Computed values

We ran r2SCAN+rVV10 on single Ni atom on free-standing ML 1H-MoSe₂ with one empty Se column (at the transition state for passing through) (remark: the spin state depends on the k-mesh; the top is a crossing of two electronic states) and found that its Hirshfeld moment on Ni is 0.00 μB and its total spin moment M_tot is 0 μB.